DFT results

monoclinic HfO2 (P21/c), interstitial H next to interstitial H, net spin 1 μB at charge +1 and 0 μB at charge 0, in a metastable form at charge +1 / DFT-HSE06 (remark: one charge is never the lowest (negative U); one vibration describes it poorly; the host also self-traps holes; from an extrapolated curve; such barriers missed their lab check, and real ones can be far lower) / classical barrier for hole capture at charge state 0 (configuration-coordinate diagram): 0.12 eV